{"formula": "hcp Ru(0001) / 7 atomic planes of bcc Ta(110) / hcp Ru(0001) junction", "case": "layers given from bottom to top, coincidence supercell of 11:9:11 surface cells, strain ≤ 0.1%, close-packed directions rotated by 5° then 5° from one crystal to the next", "xc": "r²SCAN", "remark": "an idealized interface", "areal Bader charge density of the bottom Ru [e/nm²]": -5.3, "tantalum net Bader charge per unit area [e/nm²]": 10.6, "areal Bader charge density of the top Ru [e/nm²]": -5.3}
{"formula": "hcp Ru(0001) / 3 atomic planes of Ta-terminated rock-salt TaN(111) / CsCl-type RuAl(110) junction", "case": "layers given from bottom to top, coincidence supercell of 21:16:11 surface cells, strain ≤ 2.7%, close-packed directions rotated by 11° then 11° from one crystal to the next", "xc": "r²SCAN", "remark": "an idealized interface", "areal Bader charge density of the bottom Ru [e/nm²]": -5.9, "areal Bader charge density of the TaN [e/nm²]": 9.6, "net charge per unit area of the upper RuAl from Bader analysis [e/nm²]": -3.7}
{"formula": "hcp Ru(0001) / 7 atomic planes of N-terminated rock-salt TiN(111) / CsCl-type RuAl(110) junction", "case": "layers given from bottom to top, coincidence supercell of 12:10:6 surface cells, strain ≤ 3.8%, close-packed directions rotated by 27° then 21° from one crystal to the next", "xc": "r²SCAN", "remark": "an idealized interface", "areal Bader charge density of the bottom Ru [e/nm²]": 5.0, "areal Bader charge density of the TiN [e/nm²]": -13.2, "net charge per unit area of the upper RuAl from Bader analysis [e/nm²]": 8.1}
{"formula": "hcp Ru(0001) / one sheet of 2H-MoS2 / hcp Ru(0001) junction", "case": "listed bottom to top, matched 4:3:4 in surface cells, largest strain 1%, twist angles 30° then 30° between close-packed rows of neighbouring layers, using the sheet's zigzag rows", "xc": "r²SCAN+rVV10", "remark": "an idealized interface", "areal Bader charge density of the bottom Ru [e/nm²]": 1.8, "net Bader charge per area of the 2H-MoS2 [e/nm²]": -3.6, "areal Bader charge density of the top Ru [e/nm²]": 1.8}
{"formula": "hcp Ru(0001) / Ir2Si-terminated MnP-type IrSi(101) junction", "case": "bottom layer first, 12 lower to 3 upper surface cells, strain at most 2.1%, close-packed rows parallel", "xc": "r²SCAN", "remark": "an idealized interface", "areal Bader charge density of the bottom Ru [e/nm²]": 0.6, "net charge per unit area of the upper IrSi from Bader analysis [e/nm²]": -0.6}
{"formula": "hcp Ru(0001) / Si-terminated fluorite CoSi2(111) junction", "case": "bottom layer first, 16 lower to 9 upper surface cells, strain at most 2.1%, close-packed rows parallel", "xc": "r²SCAN", "remark": "an idealized interface", "areal Bader charge density of the bottom Ru [e/nm²]": -2.4, "net charge per unit area of the upper CoSi₂ from Bader analysis [e/nm²]": 2.4}
{"formula": "hcp Ru(0001) / Al-terminated Cmmm Al2Ti(001) junction", "case": "layers listed bottom to top, 15:4 commensurate supercell, up to 1.8% strain, close-packed directions misaligned by 13° between successive crystals", "xc": "r²SCAN", "remark": "an idealized interface", "areal Bader charge density of the bottom Ru [e/nm²]": -9.8, "net charge per unit area of the upper Al₂Ti from Bader analysis [e/nm²]": 9.8}
{"formula": "the hcp Ru(0001) / MnP-type PtSi(010) junction", "case": "listed from the bottom up, matched at 16:3 surface cells, strained by up to 2.5%, each crystal's close-packed rows turned from the last one's by 8°", "xc": "r²SCAN", "remark": "an idealized interface; a lower structure may exist", "areal Bader charge density of the bottom Ru [e/nm²]": -0.8, "net charge per unit area of the upper PtSi from Bader analysis [e/nm²]": 0.8}
{"formula": "hcp/bcc Ru(0001)/Mo(110) heterointerface", "case": "layers listed bottom to top, 12:11 commensurate supercell, up to 2% strain, close-packed directions misaligned by 14° between successive crystals", "xc": "r²SCAN", "remark": "an idealized interface", "areal Bader charge density of the bottom Ru [e/nm²]": -3.1, "areal Bader charge density of the top Mo [e/nm²]": 3.1}
{"formula": "the hcp Ru(0001) / L12 Al3Zr(111) junction", "case": "listed from the bottom up, matched at 13:3 surface cells, strained by up to 1.3%, each crystal's close-packed rows turned from the last one's by 16°", "xc": "r²SCAN", "remark": "an idealized interface", "areal Bader charge density of the bottom Ru [e/nm²]": -9.1, "net charge per unit area of the upper Al₃Zr from Bader analysis [e/nm²]": 9.1}
{"formula": "Ru(0001)/a-TaN/Ru(0001) sandwich with a roughly 15 Å melt-quenched TaN layer between hcp Ru electrodes", "case": "3 small samples computed, value for the lowest in energy, bottom layer written first and top layer last, close-packed atomic rows parallel", "xc": "r²SCAN", "remark": "a learned potential made the glass", "areal Bader charge density of the bottom Ru [e/nm²]": -0.3, "areal Bader charge density of the TaN [e/nm²]": 4.7, "areal Bader charge density of the top Ru [e/nm²]": -4.5}
{"formula": "Ru(0001)/a-W₂B/Ru(0001) sandwich with a roughly 10 Å melt-quenched W₂B layer between hcp Ru electrodes", "case": "3 small samples computed, value for the lowest in energy, bottom layer written first and top layer last, close-packed atomic rows parallel", "xc": "r²SCAN", "remark": "a learned potential made the glass; the film has reacted with the leads", "areal Bader charge density of the bottom Ru [e/nm²]": -2.1, "areal Bader charge density of the W₂B [e/nm²]": 3.8, "areal Bader charge density of the top Ru [e/nm²]": -1.7}
{"formula": "the hcp Ru(0001) / 7 atomic planes of N-terminated rock-salt TiN(111) / bcc Mo(110) junction", "case": "listed from the bottom up, matched at 15:12:14 surface cells, strained by up to 3.8%, each crystal's close-packed rows turned from the last one's by 19° then 0°", "xc": "r²SCAN", "remark": "an idealized interface", "areal Bader charge density of the bottom Ru [e/nm²]": 4.6, "areal Bader charge density of the TiN [e/nm²]": -14.3, "areal Bader charge density of the top Mo [e/nm²]": 9.7}
{"formula": "hcp Ru(0001) / Os2Al3-type Os2Al3(110) junction", "case": "layers listed bottom to top, 15:3 commensurate supercell, up to 1.3% strain, close-packed directions misaligned by 26° between successive crystals", "xc": "r²SCAN", "remark": "an idealized interface", "areal Bader charge density of the bottom Ru [e/nm²]": -3.3, "net charge per unit area of the upper Os₂Al₃ from Bader analysis [e/nm²]": 3.3}
{"formula": "Ru(0001)/a-Ti₃SiN₄/Ru(0001) sandwich with a roughly 10 Å melt-quenched Ti₃SiN₄ layer between hcp Ru electrodes", "case": "3 small samples computed, value for the lowest in energy, bottom layer written first and top layer last, close-packed atomic rows parallel", "xc": "r²SCAN", "remark": "a learned potential made the glass", "areal Bader charge density of the bottom Ru [e/nm²]": -2.8, "areal Bader charge density of the Ti₃SiN₄ [e/nm²]": 5.6, "areal Bader charge density of the top Ru [e/nm²]": -2.8}
{"formula": "hcp-Ru(0001)/fcc-Rh(111) heterointerface", "case": "listed from the bottom up, strained by up to 0.3%, each crystal's close-packed rows turned from the last one's by 22°", "xc": "r²SCAN", "remark": "an idealized interface", "areal Bader charge density of the bottom Ru [e/nm²]": 1.4, "areal Bader charge density of the top Rh [e/nm²]": -1.4}
{"formula": "Ru(0001)/a-TiO/Ru(0001) sandwich with a roughly 4 Å melt-quenched TiO layer between hcp Ru electrodes", "case": "3 small samples computed, value for the lowest in energy, bottom layer written first and top layer last, close-packed atomic rows parallel", "xc": "r²SCAN", "remark": "a learned potential made the glass", "areal Bader charge density of the bottom Ru [e/nm²]": -5.1, "areal Bader charge density of the TiO [e/nm²]": 9.4, "areal Bader charge density of the top Ru [e/nm²]": -4.3}
{"formula": "hcp Ru(0001) / Pnma Ru2Si(010) junction", "case": "layers listed bottom to top, 12:2 commensurate supercell, up to 2.6% strain, close-packed directions misaligned by 5° between successive crystals", "xc": "r²SCAN", "remark": "an idealized interface", "areal Bader charge density of the bottom Ru [e/nm²]": -0.6, "net charge per unit area of the upper Ru₂Si from Bader analysis [e/nm²]": 0.6}